According to RPBE, C incorporated on the S sublattice adjacent to C incorporated on the S sublattice in 2H-MoS2 [P6_3/mmc, hexagonal] (2H phase, experimental lattice parameters, charge state -2, D_3h symmetry) has a bond length r(C–C) in the defect center of 1.677 Å. At the PBEsol at r2SCAN's lattice level, C incorporated on the N sublattice adjacent to C incorporated on the B sublattice in BN [F-43m, cubic] (q = 0, C3v) shows a bond length r(C–C) in the defect center of 1.494 Å.